First-principles data

Calculations on an Ar interstitial defect in α-aluminum fluoride with r2SCAN (remark: this charge state isn't settled) yield a Bader charge of the Ar atom (defect charge +2) of 0.47 e. With r2SCAN, we obtain for interstitial Ar in HfSiO4 (I41/amd) (remark: the guest may have taken a host atom's site) a Bader charge of the Ar atom (defect charge +2) of 0.00 e.